Calculated properties

| Formula | Symmetry | System | Functional | Result |
|---|---|---|---|---|
| Pd2Se2S | Pmmn | - | r2SCAN+rVV10 | shear modulus 15 GPa; Young's modulus 40 GPa |
| Ni3PdPt2O9 | P-3 | - | Meep, on r2SCAN+U with the gap of HSE06 | wire-grid extinction ratio at 248 nm 45.0 dB |
| MnSi6C5N2 | I-4m2, #119 | - | r²SCAN | net moment 0.0 μB per atom |
| LiYFeH6 | F-43m, #216 | temperature: 300 | r²SCAN | lattice thermal conductivity in its best direction at 300 K by the Boltzmann equation in r2SCAN 4.15 W/(m K); mean lattice thermal conductivity with one isotope of each element at 300 K by the Boltzmann equation in r2SCAN 4.17 W/(m K); share of the heat-carrying phonons' scattering that is by four-phonon collisions at 300 K by the Boltzmann equation in r2SCAN 19.0 %; free path beyond which half of the heat is carried at 300 K by the Boltzmann equation in r2SCAN 21.3 nm; lattice thermal conductivity along a at 300 K by the Boltzmann equation in r2SCAN 4.15 W/(m K); lattice thermal conductivity along b at 300 K by the Boltzmann equation in r2SCAN 4.15 W/(m K) |
| ZnMn4Fe3N8 | P-4m2, #115 | - | r²SCAN | bulk modulus 162 GPa |
| MgSnSb2 | I-42d, #122 | temperature: 300 | derived from AMSET without the carriers' screening of phonons (r2SCAN's bands fitted to HSE06's, with spin-orbit coupling), and from the phonons' Boltzmann equation (r2SCAN) | peak figure of merit with electrons at 900 K for the lattice scaled from 300 K 0.71 |
| Mn2Ru4N | P-3m1 | (01-11) surface | r²SCAN | work function 4.5 eV |
| potassium indium double tungstate | P-3m1, #164 | (0001) facet | r²SCAN | surface energy 0.2 J/m² |
| Zn2HfMo4N8 | P2/m | - | HSE | calculated band gap 0.3 eV |
| Sc2ZrS5 | C2/m | - | r2SCAN, Reuss's bound at 300 K | Reuss bulk modulus at 300 K by r2SCAN 43.5 GPa |
| NaGa(BO3)F | P-6, #174 | - | BSE on r2SCAN | linear dichroism of the F K edge 2.27 Mb; depth of the F K edge's first peak under the conduction band by the Bethe-Salpeter equation 0.2 eV |
| Hf2Ti3RhSb3 | P63/mcm | - | GGA-PBEsol | net moment 0.0 μB per atom |
| carbon diselenide | I-42d, #122 | - | HSE06 with spin-orbit coupling | calculated band gap 1.3 eV |
| Eu2Cu3Ag6In8 | R-3m, #166 | - | r2SCAN, at 300 K with vibrations | volume at 300 K with vibrations by r2SCAN 20.79 Å³ per atom |
| Y2BiO | P4/nmm, #129 | - | r²SCAN | resistivity at 300 K 46 μΩ cm |
| Pb6SiO8 | P31c, #159 | (10-10) facet | r²SCAN | surface energy 0.2 J/m² |
| MnCoRhGa | F-43m | - | r²SCAN | density 9.14 g/cm³; energy above competing phases 42 meV/atom; cohesive energy 4.49 eV/atom; states at Fermi level 0.31 per eV per atom |
| delafossite CuRhO2 | - | - | r²SCAN | net moment 0.0 μB per atom |
| Pd2Be17 | P-6m2, #187 | - | r²SCAN | energy of formation -0.1 eV per atom |
| Mn3CoPd2 | P-3m1, #164 | - | r²SCAN | energy of formation -0.3 eV per atom |
| Mg6Si4C4O7 | P-3m1, #164 | - | HSE | calculated band gap 2.8 eV |
| LaPa6TaO19 | P-6c2, #188 | no spin | r²SCAN | density 7.89 g/cm³; cohesive energy 7.59 eV/atom |
| TmH2 | Fm-3m | (110) surface | r²SCAN | surface energy 1.2 J/m² |
| BaLaSbSe | P4/mmm, #123 | - | HSE | volume 36 Å³ per atom |